Calculated properties

formula & case & method & remark & result \\
\hline
MgO & Cu_Mg defect, lowest-energy configuration for each charge state & DFT (r2SCAN) & the supercell may bias an open shell's anisotropy; not checked against measurements & sensitivity of the defect formation energy to biaxial tensile strain in the (001) plane, charge state +1, electron chemical potential at the VBM 14 meV/%; formation energy strain slope, uniaxial tension ∥ [110], q = +1, EF − E_VBM = 0 6 meV/% \\
2×1-reconstructed Si(100) with both atoms of each dimer terminated by one H apiece & reaction Si-H* + HfI4 → Si-I* + HfHI3, supercell area of 1.18 nm² & r2SCAN+rVV10 & not checked against measurements & reaction energy to the adsorbed products, relative to the separated reactants 0.13 eV; reaction energy from the separated reactants to the separated products 1.02 eV; E_des of the gaseous product 0.89 eV \\
bilayer of α-In2Se3 (fourfold side down) on α-In2Se3 (fourfold side up) in AcBbA AbBcA stacking & under -2% biaxial strain, stacking listed bottom to top, anions in uppercase & DFT-LDA & not checked against measurements; a layer's own planes slip at some shifts, so it may keep its form only by symmetry & interlayer sliding energy measured from the AcBbA BcCaB registry 75.30 meV per unit cell; distance from the top atomic plane of the lower layer to the bottom atomic plane of the upper layer 3.732 Å \\
F on O's site in amorphous InGaZnO4 & at an O site originally bonded to In at 2.05 Å, In at 2.06 Å, In at 2.12 Å, Fermi level at the conduction band minimum, against ½F2 and ½O2 & DD-PBE0 & a learned potential made the glass; not checked against measurements; one site in one model & formation energy of the defect in the +1 charge state -0.33 eV \\
gas-phase reaction Rh(EtCp)(CO)2 → Rh(EtCp)(CO) + CO & - & optB88-vdW//PBE0-D3(BJ) & not checked against measurements; a ground state's spin is unsure & molar reaction enthalpy at 298 K 233.8 kJ mol⁻¹ \\
bare W(110) & reaction MoF6 → MoF6* (between the inhibitors) at a full inhibitor layer of acetylacetone (enol) (bound by Hacac → C5H7O2* + ½ H2; 2.7 per nm²), 1.48 nm² cell, gas at 10 Pa & transition-state theory on optB88-vdW//r2SCAN+rVV10 & not checked against measurements; each molecule is taken to wait as the bound ion; from a constrained structure, not a true saddle; the adsorbed precursor is ionized, so this holds only at about one per cell; the inhibitors move aside, over an unknown barrier; the product can fall back, so it assumes a further step that takes 1 s; the top may be a constrained point on the way into the layer; with estimated vibrations & log10 of the net rate per site in s⁻¹ at 250 °C, ignoring competing reactions -0.5; log10 of the net rate per site in s⁻¹ at 400 °C, ignoring competing reactions -2.6; log10 of the net rate per site in s⁻¹ at 550 °C, ignoring competing reactions -4.4 \\
amorphous Al2O3 with 7.2 OH per 100 Å² of surface & MoCl5 adsorbed on a full inhibitor layer of butyl(dimethylamino)dimethylsilane (bound by SiMe2(nBu)(NMe2) + H* → SiC6H15* + C2H7N; 2.7 per nm²), supercell area of 1.11 nm² & transition-state theory on rev-vdW-DF2//r2SCAN+rVV10 & not checked against measurements; one patch of a glass that a learned potential made; the slab has a lower form; with estimated vibrations & log10(k_des/s⁻¹) for molecular desorption at 250 °C 12.4 \\
breaking of the gallium–oxygen bond by H3PO4 in water in the Ga(OH)2(H2O)–OIn(OH)2(H2O) cluster model of indium, gallium, zinc or tin oxide (for example IGZO or ITO) & 3 additional explicit H₂O, etchant at 1 mol L⁻¹, path starting with binding of the new group at the metal center & LC-ωPBE-D3(BJ)/SMD//B3LYP-D4 & this method missed its lab check; includes the metal's uptake of water; the metal may hold too few waters; forms with a further bridge, which can be much lower, were left out & ΔGRC relative to isolated reactants (T = 25 °C) -60.5 kJ mol⁻¹; Gibbs free energy of the first transition state (Ga-O bond formation and H transfer) relative to the separated reactants at 25 °C -42.9 kJ mol⁻¹; Gibbs free energy change from the separated reactants to the bond-intact intermediate bearing a new non-water ligand on the metal center at 25 °C -80.8 kJ mol⁻¹; G(TS2) − G(separated reactants) for the Ga–O bond-breaking step at 25 °C -30.7 kJ mol⁻¹; Gibbs energy ΔG of the post-reactive complex relative to the reactants at infinite separation (25 °C) -65.4 kJ mol⁻¹ \\
bare Cu(111) & methoxo(methyl)bis(methylcyclopentadienyl)hafnium adsorbed on a full inhibitor layer of 3-hexyne (bound by hexyne → C6H9* + ½ H2; 2.7 per nm²), 1.48 nm² cell & transition-state theory on r2SCAN+rVV10 & not checked against measurements; with estimated vibrations & Arrhenius activation energy of molecular desorption at 250 °C 0.61 eV; log10 A (s⁻¹), molecular desorption, 250 °C 18.8; log10(k_des/s⁻¹) for molecular desorption at 150 °C 11.5; log10(k_des/s⁻¹) for molecular desorption at 250 °C 12.9 \\
perovskite BaTiO3 & (001) film at 0% biaxial strain, space group R3m, pseudocubic axes a ≤ b, single domain at 0 K and fixed strain & DFT-LDA & the same calculation in r2SCAN+rVV10 missed its lab check; the cell is polar, so this may be a frozen ferroelectric's response & lowest principal static dielectric constant 53.9; intermediate principal static relative permittivity 108; static relative permittivity εr (maximum principal value) 108 \\
a free-standing (111) film of 5 cation layers cut from polar orthorhombic (Pca21) HfO2 & polar axis c, with 1 H2O taken up on each face per 45 Å² cell & r2SCAN on r2SCAN+rVV10 geometries & the same calculation in r2SCAN+rVV10 missed its lab check; includes the effect of the field from its faces' net charge & reaction energy per H2O taken up by the bare film (negative if exothermic) -1.631 eV \\
CO on the (0001) surface of ruthenium precovered with 5.9 oxygen atoms per nm² & A = 1.02 nm² & rev-vdW-DF2 & - & shortest C-Ru distance (adsorbate C, surface Ru) 1.91 Å; r(C–O) within the adsorbate 1.15 Å \\
Ti vacancy in a stack of amorphous HfO2 between TiN(001) electrodes & topmost electrode plane facing the oxide at interface 1, 5 N + 1 O ligands, Ns = 8.6×10¹³ cm⁻² & hybrid DFT (HSE06) & one site in one model; a hybrid's energy for a metal is a doubtful reference; not checked against measurements & formation energy at the electrode's Fermi level (against hcp Ti) 4.04 eV \\
first transition state in the aqueous cleavage of the Si-Si bond of SiH(OH)-SiH2 in the ring SiH(OH)(SiH2)4 (a cluster model of amorphous silicon) by F⁻ & 3 further explicit waters, etchant at 1 mol/L, associative path; at this point: Si-F forms & B3LYP-D4/C-PCM & - & Si–Si distance to the leaving group 2.359 Å; absolute value of the imaginary frequency 32 1/cm; forming Si–F bond distance 2.022 Å; angle θ between the incipient bond and the bond to the leaving group (LG) 87 deg \\
methylated amorphous SiO2 with 2.8 Si-CH3/nm² and 1.4 OH/nm² (model of SiOCH) & H2O adsorbed on a full inhibitor layer of (dimethylamino)trimethylsilane (bound by SiMe3(NMe2) + H* → SiC3H9* + C2H7N; 0.7 per nm²), 1.45 nm² supercell, gas pressure 10 Pa & transition-state theory on ωB97M-V//r2SCAN+rVV10 & r2SCAN+rVV10 missed its lab check on layers' densities and losses; one patch of a glass that a learned potential made; the slab may have a lower form & lg θeq for molecular adsorption at 250 °C, with no reactions considered -7.7 \\
HCN* dissociation to CH* and N* on C54-phase TiSi2(131) with mixed Si/Ti termination (indexed with a < b < c) & - & optB88-vdW//rev-vdW-DF2 & not checked against measurements; the surface itself rearranges & ΔE_rxn (species adsorbed separately) -1.16 eV \\